DFT results

Task: estimate the B2GP-PLYP-D3(BJ)//ωB97X-D3(BJ) result for the gas-phase dissociative ionization e⁻ + n-C3F7OCF=CF2 → CF2OCFCF2 + C2F5⁺ + 2 e⁻ (parent molecule: perfluoro(propyl vinyl ether)) (remark: this method's mean absolute error is over its lab check's limit).
Answer: 0 K thermochemical limit for the reaction 13.04 eV

Q: What does r2SCAN-D4//ωB97X-D3(BJ) give for the gas-phase dissociative ionization e⁻ + Mo(PhEt)(CO) → Mo(CO)⁺ + PhEt + 2 e⁻ (PhEt: ethylbenzene) (remark: not checked against measurements)?
A: The 0 K thermochemical limit for the reaction is 9.20 eV.